DFT results

With DFT (PBEsol), we obtain for a (100)-oriented surface of Au₃GeSb [P-1, no. 2] (8.5 Å film) a DOS within ~0.2 eV of E_F of 0.358 states/eV per atom. With r2SCAN+SOC, we obtain for a (010)-oriented surface of Na₆CdGe₂ [C2/m, no. 12] (10.4 Å film) a DOS within ~0.2 eV of E_F of 0.207 states/eV per atom. Calculations on Hf₄ZrC₅ [I4/m, no. 87] with DFT (PBEsol) yield a DOS within ~0.2 eV of E_F of 0.138 states/eV per atom, a Hill shear modulus of 188.5 GPa, a polycrystalline Young's modulus (Hill) of 450.6 GPa, a second-order elastic constant C11 of 519.5 GPa, a second-order elastic constant C12 of 114.9 GPa and a second-order elastic constant C13 of 104.9 GPa. With r2SCAN+SOC, we obtain for the (110) surface of Ti4CuGa5 [P4/m] (17.5 Å film) a DOS within ~0.2 eV of E_F of 0.654 states/eV per atom. Calculations on InBi [Pmmn] with vdW-DF-cx yield a DOS within ~0.2 eV of E_F of 0.485 states/eV per atom and a mean Fermi velocity ⟨v_F⟩ of 9.824 10⁵ m/s. With DFT-LDA, we obtain for a (11-20)-oriented surface of Li₂NbF₆ [P-31m, no. 162] (9.9 Å film) a DOS within ~0.2 eV of E_F of 1.245 states/eV per atom. Calculations on a (110)-oriented surface of Ti₃Co₂Cu [P4/mmm, no. 123] (8.3 Å film) with optB86b-vdW yield a DOS within ~0.2 eV of E_F of 1.137 states/eV per atom and a max. atomic spin moment m_s of 0.000 Bohr magnetons. With r2SCAN+rVV10, we obtain for a (110)-oriented surface of Sc₅MnCu₄ [P4/mmm, no. 123] (6.7 Å film) a DOS within ~0.2 eV of E_F of 0.891 states/eV per atom and a max. atomic spin moment m_s of 3.833 Bohr magnetons. Calculations on a (0001)-oriented surface of Co₃Ga₂Al₂ [R-3m, no. 166] (6.4 Å film) with DFT (r2SCAN) yield a DOS within ~0.2 eV of E_F of 0.714 states/eV per atom. Calculations on a (001)-oriented surface of K2NiF4-type distrontium ruthenate (19.0 Å film) with vdW-DF-cx yield a DOS within ~0.2 eV of E_F of 0.511 states/eV per atom. Calculations on Ag₂CuAl₂ [R3m, no. 160] with WC yield a DOS within ~0.2 eV of E_F of 0.235 states/eV per atom. Calculations on a (001)-oriented surface of Zr₃Al₂O [P4₁32, no. 213] (3.7 Å film) with r2SCAN+rVV10 yield a DOS within ~0.2 eV of E_F of 0.841 states/eV per atom. Calculations on a (10-10)-oriented surface of WRh₃ [P6₃/mmc, no. 194] (4.7 Å film) with DFT (r2SCAN) yield a DOS within ~0.2 eV of E_F of 1.398 states/eV per atom. With DFT-LDA, we obtain for the (10-11) surface of La4InGa2 [R-3m] (8.9 Å film) a DOS within ~0.2 eV of E_F of 0.815 states/eV per atom. With r2SCAN+SOC, we obtain for LaRhPdSbAs [P4/nmm, no. 129] a DOS within ~0.2 eV of E_F of 0.405 states/eV per atom. Calculations on a (110)-oriented surface of PtPdCu₂ [Fm-3m, no. 225] (6.3 Å film) with DFT (r2SCAN) (remark: doubtful) yield a DOS within ~0.2 eV of E_F of 1.236 states/eV per atom. With r2SCAN+rVV10, we obtain for a sheet of TiMoSe₄ [C2/m, no. 12] (1 layer) a DOS within ~0.2 eV of E_F of 0.545 states/eV per atom. With r2SCAN+D4, we obtain for the (001) surface of AuAl [P4/nmm] (15.8 Å film) a DOS within ~0.2 eV of E_F of 0.227 states/eV per atom. With HISS, we obtain for the (110) surface of Hf4ZrC2N3 [I4mm] (4.6 Å film) a DOS within ~0.2 eV of E_F of 0.319 states/eV per atom. Calculations on Au₅In₂Sb₂ [P-3m1, no. 164] with DFT (r2SCAN) yield a DOS within ~0.2 eV of E_F of 0.406 states/eV per atom. With PBEsol+SOC, we obtain for the (110) surface of FeCo4Al5 [P4/mmm] (4.0 Å film) a DOS within ~0.2 eV of E_F of 1.246 states/eV per atom, a max. atomic spin moment m_s of 2.150 Bohr magnetons and a largest magnitude of the atomic orbital moment μ_L of 0.056 Bohr magnetons. With HSE12s, we obtain for a (0001)-oriented surface of Au₂Ni₃Sn₂ [R-3m, no. 166] (13.5 Å film) a DOS within ~0.2 eV of E_F of 0.342 states/eV per atom. With GAM, we obtain for a (10-10)-oriented surface of LaNiIn [P-62m, no. 189] (6.4 Å film) a DOS within ~0.2 eV of E_F of 0.920 states/eV per atom. Calculations on a (010)-oriented surface of Sc₂ZrNiAu₂Al₃ [Amm2, no. 38] (18.7 Å film) with hybrid DFT (HSE06) yield a DOS within ~0.2 eV of E_F of 0.429 states/eV per atom. Calculations on a (001)-oriented surface of ZrTaC₂ [P4/nmm, no. 129] (9.1 Å film) with DFT (r2SCAN) yield a DOS within ~0.2 eV of E_F of 0.264 states/eV per atom. Calculations on a (10-10)-oriented surface of YNi₂Ge [P6₃/mmc, no. 194] (7.0 Å film) with HSEsol yield a DOS within ~0.2 eV of E_F of 0.483 states/eV per atom. With HLE17, we obtain for a (110)-oriented surface of ScZrN₂ [P4/mmm, no. 123] (6.8 Å film) a DOS within ~0.2 eV of E_F of 0.226 states/eV per atom. With DFT (PBEsol), we obtain for a (11-20)-oriented surface of CaPtAs [P-6m2, no. 187] (10.5 Å film) a DOS within ~0.2 eV of E_F of 0.438 states/eV per atom. With GAM, we obtain for a (110)-oriented surface of Pd₂NiAu [P4/mmm, no. 123] (5.9 Å film) a DOS within ~0.2 eV of E_F of 1.393 states/eV per atom, an electron spin polarization in an energy window around E_F of -78.06 % and a max. atomic spin moment m_s of 1.004 Bohr magnetons. With DFT (r2SCAN), we obtain for a (110)-oriented surface of Ca₃Mg₄La [P4/mmm, no. 123] (11.1 Å film) a DOS within ~0.2 eV of E_F of 0.995 states/eV per atom. With SCAN+rVV10, we obtain for the (010) surface of TaIr2 [Cmmm] (12.0 Å film) a DOS within ~0.2 eV of E_F of 0.597 states/eV per atom. With DFT (PBEsol), we obtain for Zr₂NbSi₂ [P4/mbm, no. 127] a DOS within ~0.2 eV of E_F of 0.424 states/eV per atom, a Hill shear modulus of 111.2 GPa, a polycrystalline Young's modulus (Hill) of 271.6 GPa, a second-order elastic constant C11 of 322.0 GPa, a second-order elastic constant C12 of 89.37 GPa and a second-order elastic constant C13 of 101.5 GPa.